1. O on Zr(0001) exposed to 3 L O2 at 300 K: kinetic Monte Carlo on the mean of r2SCAN and BEEF-vdW oxygen coverage 0.38 ML
2. monolayer Ru/Pt(111) surface with oxygen adsorbed from 24 L of O2 at 350 K: kinetic Monte Carlo on BEEF-vdW (VASP) oxygen coverage 0.70 ML
3. O on Ru(0001) exposed to 4 L O2 at 200 K: kinetic Monte Carlo on the mean of r2SCAN and BEEF-vdW oxygen coverage 0.59 ML
4. O on W(110) exposed to 2 L O2 at 600 K: kinetic Monte Carlo on the mean of r2SCAN and BEEF-vdW oxygen coverage 0.15 ML